DFT results

* P2RhRuSr (I-4m2), (100)-oriented surface, d_slab = 5.9 Å: r2SCAN+SOC (remark: doubtful: it includes the strain energy of another functional's geometry) specific surface energy 1.53 J/m^2
* Hf2Ni2Zn3 (C2/m), (100)-oriented surface, d_slab = 4.1 Å: r2SCAN specific surface energy 2.01 J/m^2
* Ag5PdSn2 (P3m1), (11-20)-oriented surface, d_slab = 6.1 Å: r2SCAN specific surface energy 0.60 J/m^2
* LaNiRuGe2 (I-4m2), (100) surface, 10.2 Å film: r2SCAN+rVV10 specific surface energy 1.72 J/m^2
* Sr8Ag (I4/mmm), (100) surface, 13.7 Å film: HSE06 (remark: doubtful: it includes the strain energy of another functional's geometry) specific surface energy 0.30 J/m^2
* LaOS (Cmce), (110)-oriented surface, d_slab = 8.0 Å: PBEsol specific surface energy 0.97 J/m^2
* LaYAu4 (P4/mmm), (110) surface, 10.6 Å film: r2SCAN+rVV10 specific surface energy 1.01 J/m^2
* Sb3Se2Te2 (C2/m), (001)-oriented surface, d_slab = 14.3 Å: optB88-vdW (remark: doubtful: it includes the strain energy of another functional's geometry) specific surface energy 0.29 J/m^2
* ThNiAl (P-62m), (10-10) surface, 12.0 Å film: r2SCAN specific surface energy 1.59 J/m^2
* orthorhombic LaYO3 (Pnma), (001) surface, 11.7 Å film: r2SCAN specific surface energy 1.23 J/m^2
* K2NiF4-type dicalcium silicate, (100)-oriented surface, d_slab = 8.9 Å: SG4 specific surface energy 1.24 J/m^2
* TiIr (Cmcm), (010) surface, 8.2 Å film: PBEsol (remark: doubtful: the cells may differ in a second way, such as a distortion that only some of them made, so their differences needn't come from the stated change) specific surface energy 2.62 J/m^2
* IrNaS2 (P-3m1), (11-20)-oriented surface, d_slab = 7.3 Å: LDA (remark: doubtful: it includes the strain energy of another functional's geometry) specific surface energy 1.41 J/m^2
* BaIn3Bi (I4mm), (100) surface, 9.8 Å film: LDA (remark: doubtful: it includes the strain energy of another functional's geometry) specific surface energy 0.51 J/m^2
* AgW6 (C2/m), (100)-oriented surface, d_slab = 9.4 Å: HSE06 (remark: doubtful: it includes the strain energy of another functional's geometry) specific surface energy 3.62 J/m^2
* Al5BaPd2 (Immm), (100)-oriented surface, d_slab = 10.4 Å: HSEsol (remark: doubtful: it includes the strain energy of another functional's geometry) specific surface energy 1.29 J/m^2